At the r2SCAN ΔSCF on r2SCAN+rVV10 geometries level, a surface Al atom (bonded to 3 N, and to N of the adsorbate; 0.1 Å above the adsorbate-free surface's top heavy atom) beside intact adsorbed SiMe3(NHSiMe3) on clean AlN(10-10) surface (coverage 0.59 × 10¹⁴ cm⁻²) (remark: its lab check passed, but had no case like this; its calibration, in a metal, may not carry over; at best metastable, as a reacted form is lower) shows an Al 2p3/2 binding energy (referenced to the vacuum level of the adsorbate-free surface, calibrated to one measured line) of 77.97 eV.

At the r2SCAN ΔSCF on r2SCAN+rVV10 geometries level, a surface Al atom (bonded to 5 O, and to S of the adsorbate; 1.6 Å below the adsorbate-free surface's top heavy atom) beside intact adsorbed EtSH on hydroxylated α-Al2O3(1-102), with 4.1 terminal OH and 4.1 bridging OH per nm² (coverage 0.82 per nm²) (remark: its lab check passed, but had no case like this; its calibration, in a metal, may not carry over; at best metastable, as a reacted form is lower) shows an Al 2p3/2 binding energy (referenced to the vacuum level of the adsorbate-free surface, calibrated to one measured line) of 79.06 eV.

At the HSE06 ΔSCF on r2SCAN+rVV10 geometries level, an Al atom (bonded to 3 Cl, and to O of the surface) of intact adsorbed AlCl3 on monoclinic HfO2 with a fluorinated (001) face carrying bridging fluorine at an areal density of 7.6 nm⁻² (coverage 0.95 × 10¹⁴ cm⁻²) (remark: its lab check passed, but had no case like this; one of several forms of this termination; the surface is metastable, as it has a lower form; its calibration, in a metal, may not carry over) shows an Al 2p3/2 binding energy (referenced to the vacuum level of the adsorbate-free surface, calibrated to one measured line) of 80.76 eV.

At the PBEsol ΔSCF on r2SCAN+rVV10 geometries level, an Al atom (bonded to 3 C, and to N of the surface) of intact adsorbed AlMe3 on β-Si3N4(10-10) with 4.5 NH2 and 4.5 NH per nm² (coverage 0.76 per nm²) (remark: its lab check passed, but had no case like this; its calibration, in a metal, may not carry over) shows an Al 2p3/2 binding energy (referenced to the vacuum level of the adsorbate-free surface, calibrated to one measured line) of 76.44 eV.